{"compound": "Ni₂Co₇", "space_group": "P3̄1m, No. 162", "method": "GGA-PBEsol", "C13 [GPa]": 124.5, "C33 [GPa]": 472.2, "C44 [GPa]": 100.8, "largest on-site spin moment [μ_B]": 1.719, "Poisson's ratio νH in the Hill approximation": 0.290, "speed of sound (longitudinal, polycrystalline) [km/s]": 6.495}
{"compound": "MgRbSbBr₆", "space_group": "P312, No. 149", "system": "tellurium on the bromine site (TeBr), 16.7% Te", "method": "PBEsol+D3(BJ)", "remark": "doubtful: the k-mesh, or the interpolation on it, may be too coarse", "total spin moment per cell [μ_B]": 0.499, "largest on-site spin moment [μ_B]": 0.164}
{"compound": "Li₂GeS₃", "space_group": "Imm2, No. 44", "method": "r2SCAN meta-GGA", "volume per atom [Å³ per atom]": 20.1}
{"compound": "Cd₂BeSeTe₂", "space_group": "I4̄m2, No. 119", "system": "copper on the beryllium site (CuBe), 1 in 5", "method": "r2SCAN meta-GGA", "cell parameter a [Å]": 4.297, "lattice parameter c [Å]": 18.72, "average nearest-neighbor distance at the 4-coordinate dopant site [Å]": 2.606, "volumetric strain based on volume per atom [%]": 0.557}
{"compound": "Ba2Pd4SbBi3", "space_group": "C222", "system": "Pb substituting for Bi (4-fold site), 1 in 9", "method": "HSE06 hybrid DFT", "density of states N(E) averaged over approximately EF ± 0.4 eV [states/eV per atom]": 0.434}
{"compound": "SnCuZr", "space_group": "P6̄m2, No. 187", "system": "(112̄0) surface, 6.6 Å film", "method": "r2SCAN meta-GGA", "specific surface energy [J/m^2]": 1.53}
{"compound": "Ag₂BaBSe₄", "space_group": "I4̄2m, No. 121", "system": "(100) surface, 13.6 Å film", "method": "SevenNet-0 (machine-learned potential)", "specific surface energy [J/m^2]": 0.22}
{"compound": "Au₃GeSb", "space_group": "P1̄, No. 2", "system": "(100) surface, 8.5 Å film", "method": "HSEsol", "remark": "doubtful: it includes the strain energy of another functional's geometry", "specific surface energy [J/m^2]": 0.57}
{"compound": "YHBrI", "system": "neutral yttrium vacancy (VY) in a sheet, 36-atom cell", "method": "vdW-DF2", "remark": "doubtful", "VBM depth below vacuum [eV]": 5.89}
{"compound": "Pb₇S₅SeTe", "space_group": "Imm2, No. 44", "system": "neutral lead vacancy (VPb) (site 2 of 7), 28-atom cell, from the pure elements", "method": "DFT-LDA", "formation enthalpy [eV]": 2.14}
{"compound": "ordered Sc₀.₅Al₀.₅N", "space_group": "P4mm, No. 99", "system": "neutral aluminum vacancy (VAl) (site 2 of 3), 48-atom cell, from the pure elements", "method": "r2SCAN+D3(BJ)-ATM", "formation enthalpy [eV]": 8.17}
{"compound": "Ru₂LaGeN", "space_group": "Cmcm, No. 63", "method": "r2SCAN meta-GGA", "cell parameter a [Å]": 3.958, "lattice parameter b [Å]": 11.32, "lattice parameter c [Å]": 7.270, "mass density [g cm⁻³]": 8.721, "avg. NN distance rNN [Å]": 2.181, "shortest nearest-neighbor distance [Å]": 1.873}
{"compound": "Pd₂Te", "space_group": "I4/mmm, No. 139", "system": "(001) surface, 4.1 Å film", "method": "vdW-DF3-opt2", "computed band-gap energy [eV]": 0.00}
{"compound": "Ir₂B₃", "space_group": "P6₃/mmc, No. 194", "system": "(101̄0) surface, 8.0 Å film", "method": "r2SCAN meta-GGA", "density of states N(E) averaged over approximately EF ± 0.2 eV [states/eV per atom]": 0.217}
{"compound": "ZrAg₃KSe₂S₂", "space_group": "Cmm2, No. 35", "method": "HSE06 hybrid DFT", "volume per atom [Å³ per atom]": 28.9}
{"compound": "Cu₃Ni₂Mg", "space_group": "R3̄m, No. 166", "method": "EAM (force field)", "remark": "doubtful: it relaxed to a cell whose proportions differ from the given one's by over 8%", "incompressibility [GPa]": 120}